Calculated properties

## Ca3SeTe2 (space group #164)
r²SCAN+rVV10 results
modulus of elasticity in shear: 30 GPa
Young modulus: 74 GPa

## CaW15Rh48 (space group Fmm2)
DFT (r2SCAN) results
modulus of elasticity in shear: 145 GPa
Young modulus: 375 GPa